Hg1 I4 K2 Pb1 [C2/m, No. 12] by r2SCAN+rVV10 → electron effective mass 0.68 m₀
Bi1 Sn2 Y1 [P4/mmm, No. 123] by r2SCAN+rVV10 → ħω_p 6.30 eV, r.m.s. Fermi speed 9.68 ×10⁵ m/s, ρ0λ product 12.8 ×10⁻¹⁶ Ω m², lowest Drude plasma frequency 5.44 eV, Drude plasma energy (maximum over directions) 7.73 eV, ρλ along the most favorable axis 9.32 ×10⁻¹⁶ Ω m²
CaY6Se8 [Fm-3m] by r2SCAN+rVV10 → Vzz(Ca) 0.00 ×10²¹ V/m², Vzz(Y) 0.80 ×10²¹ V/m², (Vxx − Vyy)/Vzz at the Y site 0.64
Nb2PtS6 [C2/m] by r2SCAN+rVV10 → interband ε2 at 3 eV 8.1, interband ε2 at 5 eV 12
Al3 Co1 Ni1 Pt1 Zr3 [P-6, No. 174] by DFT (r2SCAN) → Zr 4d orbital occupancy per atom 3.1, Zr 4d-band center vs. EF (occupied states) -2.43 eV, Co 3d orbital occupancy per atom 7.9, Co 3d-band center vs. EF (occupied states) -1.99 eV, Ni 3d orbital occupancy per atom 8.9, Ni 3d-band center vs. EF (occupied states) -2.29 eV
SrUCl6 [R-3] by r2SCAN+U → atomic volume 31.8 Å³ per atom
NiAs-type RhBi by DFT (r2SCAN) → ħω_p 6.39 eV, r.m.s. Fermi speed 7.40 ×10⁵ m/s, ρ0λ product 9.37 ×10⁻¹⁶ Ω m², lowest Drude plasma frequency 5.70 eV, Drude plasma energy (maximum over directions) 6.71 eV, ρλ along the most favorable axis 8.51 ×10⁻¹⁶ Ω m²
HfTi3Ta [P-1] by DFT (r2SCAN) → atomic volume 18.6 Å³ per atom
As2 In1 Pd7 Te2 [I4/mmm, No. 139] by DFT (r2SCAN) → spectral reflectance R(λ) at 450 nm 62 %, spectral reflectance R(λ) at 550 nm 69 %, spectral reflectance R(λ) at 633 nm 68 %, spectral reflectance R(λ) at 650 nm 68 %
Co2 Si1 Zn3 [Fd-3m, No. 227] by DFT (r2SCAN) → NN Co–Si separation 2.29 angstrom, NN Co–Zn separation 2.48 angstrom
Ba1 Mg1 Si2 Zn1 [I-4m2, No. 119] by DFT (r2SCAN) → size of the Mg NMR quadrupolar coupling CQ 2.85 MHz, highest Mg NQR frequency 0.854 MHz, Vzz(Zn) -0.99 ×10²¹ V/m², (Vxx − Vyy)/Vzz at the Zn site 0.00, size of the Zn NMR quadrupolar coupling CQ 2.92 MHz, highest Zn NQR frequency 0.877 MHz
Cu3 Se2 Ta1 Te2 [Cmm2, No. 35] by r2SCAN+rVV10 → B0 40 GPa
C13H19NO2 [P-1, No. 2] by r2SCAN with spin–orbit coupling → valence-band spin splitting Δv 0.00 meV, VB spin-splitting coefficient α 0.00 eV Å, conduction-band spin splitting 0.00 meV, conduction-band spin-splitting coefficient α 0.00 eV Å
Fr1 S2 Y1 [P6_3/mmc, No. 194] by r2SCAN+rVV10 shifted to the HSE06 gap → direct-transition absorption onset at α = 1 × 10⁴ cm⁻¹ 3.55 eV, theoretical offset of the absorption onset above the band gap 0.53 eV, direct-transition absorption onset at α = 10 × 10⁴ cm⁻¹ 3.74 eV, direct-transition absorption coefficient α(589 nm) 0.00 per μm, ideal solar cell efficiency for a 0.5 μm thick absorber with direct absorption only 0.9 %
Np1 Pd2 Rb2 Se4 [C2/m, No. 12] by r2SCAN+rVV10 → magnetic moment per atom 0.00 Bohr magnetons per atom
TlCa2TaO6 [R3] by DFT (r2SCAN) → in-plane (ab) electron effective mass 0.73 m₀, c-axis electron effective mass 0.65 m₀
Al1 Ba1 Mg3 [P2_1/m, No. 11] by DFT (r2SCAN) → size of the Al NMR quadrupolar coupling CQ 3.06 MHz, highest Al NQR frequency 0.836 MHz
Pd3Pt3In [P63/m] by DFT (r2SCAN) → on-site magnetic moment m_Pd 0.15 Bohr magnetons, on-site magnetic moment m_Pt 0.14 Bohr magnetons
Ag1 I1 O6 Pd1 [P-31c, No. 163] by DFT (r2SCAN) → formation energy relative to the convex hull 0.0 meV/atom, atomisation energy per atom 3.15 eV atom⁻¹, crystal density 6.20 g/cc, formation energy E_f calculated with spin–orbit coupling (SOC) -0.335 eV atom⁻¹
KPdCmO3 [C2/m, No. 12] by hybrid DFT (HSE06) → theoretical band gap 2.28 eV
Au4 Mg5 Sn1 [P4/mmm, No. 123] by DFT (r2SCAN) → B0 76 GPa
Ca2(Se2O5)(SeO3) [P-1] by DFT (r2SCAN) → elastic constant C11 90.3 GPa, elastic constant C12 22.4 GPa, elastic constant C13 34.6 GPa, elastic constant C22 52.4 GPa, elastic constant C23 21.3 GPa, elastic constant C33 90.7 GPa
Ca2Pd2Bi [Immm] by DFT (r2SCAN) → average Bader volume of Ca 14.5 Å3, average Bader volume of Pd 26.9 Å3, average Bader volume of Bi 34.7 Å3
4Hc-TaSe2 by r2SCAN+rVV10 → magnetic polarization J 0.14 T, spin polarization at the Fermi level -37 %